Calculated properties

When C10H6N4O4 [Fmmm] (at 1 gigapascals) is calculated with PET-MAD-S 1.6+D3(BJ) (machine-learned potential) (remark: without LO-TO splitting), the highest Γ-point phonon frequency is 3195 1/cm. We ran r²SCAN on Al4 Ir2 Mn1 [R-3m] (remark: without LO-TO splitting) and found that its highest Γ-point phonon frequency is 377 1/cm. We ran SOGGA on InAl5As4Sb2 [P3m1] (remark: without LO-TO splitting) and found that its highest Γ-point phonon frequency is 352 1/cm. We ran PET-OMat-S (machine-learned potential) on Ni1 Ru1 Sc2 [P4/mmm] (remark: without LO-TO splitting) and found that its highest Γ-point phonon frequency is 300 1/cm. When Pu1 Rh3 [Pm-3m] (under biaxial strain of +3.6% in the (111) plane) is calculated with DFT-LDA (remark: without LO-TO splitting), the highest Γ-point phonon frequency is 192 1/cm. We ran GGA-PBEsol on Co4 Cu1 Ti1 [F-43m] (remark: without LO-TO splitting) and found that its highest Γ-point phonon frequency is 436 1/cm. When ordered ZnGa0.5In0.5 [Pmma] is calculated with GGA-PBEsol (remark: without LO-TO splitting), the highest Γ-point phonon frequency is 164 1/cm. We ran GGA-PBEsol on Ag2 Cu1 Sn4 [C2/m] (remark: without LO-TO splitting) and found that its highest Γ-point phonon frequency is 174 1/cm. When Pb4 S5 Zn1 [I4] is calculated with PET-OMAD-S (machine-learned potential) (remark: without LO-TO splitting), the highest Γ-point phonon frequency is 235 1/cm. We ran PET-OMat-S (machine-learned potential) on Al2 Cd1 O4 [Imma] (remark: without LO-TO splitting) and found that its highest Γ-point phonon frequency is 693 1/cm. When TlIH6 [R-3m] is calculated with r²SCAN (remark: without LO-TO splitting), the highest Γ-point phonon frequency is 2089 1/cm. We ran SevenNet-l3i5 (machine-learned potential) on Al3 Co1 Ta2 [R-3m] (remark: without LO-TO splitting) and found that its highest Γ-point phonon frequency is 592 1/cm.